Computed values

Compound & System & Method & Remark & Si 2p3/2 XPS peak position on a binding-energy scale zeroed at the adsorbate-free surface's vacuum level and calibrated with one measured line [eV] & ΔBE(Si 2p3/2) vs. the substrate peak [eV] \\
\hline
bare Si(100) in the p(2×2) buckled-dimer reconstruction & Si atom (in ClH2Si; bonded to 2 H and Cl, and to Si of the surface) of reacted SiH2Cl2 (split into ClH2Si (on Si) and Cl (on Si)), θ = 0.85 nm⁻² & HSE06 ΔSCF on r2SCAN+rVV10 geometries & its lab check passed, but had no case like this; other products may be lower & 106.06 & 1.76 \\